{"formula": "MgIr₂CoC", "sg": "P4/mmm", "xc": "HSE03", "calculated band gap [eV]": 0.00}
{"formula": "TiNbIr2SiGe", "sg": "P3m1", "case": "1 + 1 superlattice", "xc": "N12-SX", "calculated band gap [eV]": 0.00}
{"formula": "LaAlSe₂", "sg": "Pm", "xc": "HSE06", "calculated band gap [eV]": 0.65}
{"formula": "AlB2-type ZrB₂", "xc": "HSE06", "calculated band gap [eV]": 0.00}